TiWO5 [Amm2], -1.5% biaxial strain in the (100) plane by DFT-PBE → mean density of states in a window of roughly ±0.2 eV centred on EF 0.088 states/eV per atom, E_strained − E_unstrained 9.784 meV atom⁻¹, half-trace of the in-plane stress tensor (compression negative) -7.668 GPa
YZnIn [Imma, no. 74], -1.5% uniaxial strain along [010] by DFT-PBEsol → mean density of states in a window of roughly ±0.2 eV centred on EF 0.838 states/eV per atom
Ti2MoRu3Si3 [Amm2, no. 38] by DFT-PBEsol → mean density of states in a window of roughly ±0.2 eV centred on EF 0.758 states/eV per atom
YZn [Pm-3m], on the lattice of LaZn by PBEsol+SOC → mean density of states in a window of roughly ±0.2 eV centred on EF 1.126 states/eV per atom, average band velocity magnitude at EF 3.199 10⁵ m/s